First-principles data

* LuZnSn2 (P4/nmm): r2SCAN+SOC formation energy -0.4 eV/atom
* Al1 Au3 Ga5 La3 (Cm): r²SCAN formation energy -0.7 eV/atom
* As1 Ga6 In2 P1 Sb6 (Imm2): MS0 (remark: doubtful: it includes the strain energy of another functional's geometry) formation energy -0.2 eV/atom
* Mg4 S1 Se6 Te1 Zn4 (Cm): r²SCAN (remark: doubtful: it includes the strain energy of another functional's geometry) formation energy -1.1 eV/atom
* Nb1 S8 Ta1 V1 W1 (Pmm2): rVV10 formation energy -1.0 eV/atom
* Ni3 Pd1 Pt2 (P3m1): r²SCAN (remark: doubtful: it includes the strain energy of another functional's geometry) formation energy 0.0 eV/atom
* Cu1 Fe4 Hf5 (P4/mmm): GGA-PBEsol formation energy -0.3 eV/atom
* Mn1 Ni6 Sn1 (Fm-3m): OFR2 formation energy -0.1 eV/atom
* Ba4 Br4 Ge1 (C2/m): GGA-PBEsol formation energy -1.8 eV/atom
* Mg2CdSc6In3 (C2/m): HSE06 formation energy -0.4 eV/atom
* Al3 As2 In1 Sb2 (Cmm2): SevenNet-l3i5 (machine-learned potential) formation energy -0.3 eV/atom
* Be4 Cd1 Te5 (I-4m2): r²SCAN formation energy -0.5 eV/atom
* Al1 As3 Cd3 Ga2 Se3 (Cm): r²SCAN formation energy -0.6 eV/atom
* Zr3TaSi2 (Fmm2): PET-MAD-S 1.6 (machine-learned potential) formation energy -0.8 eV/atom
* Ag3 Ga1 Pd4 (I4/mmm): r²SCAN formation energy -0.3 eV/atom
* CsKAl2Te4 (C2): MS2 (remark: doubtful: it includes the strain energy of another functional's geometry) formation energy -0.9 eV/atom